First-principles data

When BaPb3S2O10 (Cm) is calculated with DFT (PBE), the effective mass of electrons is 0.86 m_e.